Computed values

crystal	symmetry	theory	calculated direct band gap [eV]	calculated electronic band gap E$_{g}$ with SOC included [eV]
(NH$_{3}$OH)$_{2}$TiF$_{6}$·2H$_{2}$O	P2$_{1}$/c, monoclinic	DFT-HSE06	5.87	5.86